HfZrO4 in P-1, Ca atom occupying a Hf lattice site (Ca_Hf), alloy with an ordered atomic arrangement / HSE06 (remark: this charge state isn't settled) / distance from the Ca atom to its nearest neighbour, O (charge +2) 2.17 Å / displacement of the Ca atom from the lattice site (charge +2) 0.14 Å / distance from the Ca atom to its nearest neighbour, O (charge +1) 2.21 Å / displacement of the Ca atom from the lattice site (charge +1) 0.28 Å / distance from the Ca atom to its nearest neighbour, O (charge 0) 2.21 Å / displacement of the Ca atom from the lattice site (charge 0) 0.16 Å